DFT results

## MgGeTeO$_6$ (#149)
r²SCAN results
remark: without LO-TO splitting
top zone-centre optical mode: 715 1/cm

## Li$_2$H$_6$PtO$_6$ (#147), (0001) biaxial strain, ε$_∥$ = -2.25%, ε$_⊥$ = 0
HSE06+D3 results
remark: without LO-TO splitting
top zone-centre optical mode: 3662 1/cm

## PbBrI (#166), at 2 gigapascals
SevenNet-0+D3(BJ) (machine-learned potential) results
mean atomic volume: 35 Å3/atom

## CuPdRhTi (#47), using the ZrRhPdCu cell parameters
vdW-DF3-opt1 results
D(E) averaged from about 0.2 eV below to about 0.2 eV above E$_F$: 0.341 states/eV per atom
average band velocity magnitude at E$_F$: 2.821 10⁵ m/s

## Zr2InN (P63/mmc)
r²SCAN results
E$_{form}$: -1.2 eV/atom

## Cu2Sb-type MnAlGe (P4/nmm), +2% biaxial strain in the (110) plane, other dimensions held
HSE06 results
remark: doubtful
strain-induced change in total energy: 8.150 meV per atom
mean in-plane normal stress in the tension-positive convention: 3.572 GPa

## Ni$_2$BaSi (#59)
PBEsol results
E$_{form}$: -0.5 eV/atom

## Al$_2$GaScN$_4$ (#156)
MACE-MPA-0 (machine-learned potential) results
elastic modulus C$_{44}$: 43.45 GPa
Poisson's ratio (Hill): 0.319
polycrystalline longitudinal elastic wave velocity v$_l$: 8.043 km/s
polycrystalline transverse sound velocity: 4.151 km/s
Debye temperature derived from elastic moduli: 606.8 K